* Pt3Hf3Sb4 (space group I-43d): r²SCAN formation energy per atom -0.79 eV/atom
* CrSmO3 (space group Pnma): r²SCAN+U (remark: 4f moments left out) highest magnetic moment on any atom 2.38 μB, magnetic polarization J 0.00 T, energy change from FM to the most stable non-FM ordering -37 meV per magnetic atom
* Ti3RhC2 (space group P63/mmc): LDA ρ_calc 6.62 g/cc, energy relative to competing phases 40 meV atom⁻¹, electronic density of states at the Fermi level N(E_F) 0.31 per eV per atom
* Fe2Co2Al (space group R-3m): r²SCAN volume per atom 11.6 A^3/atom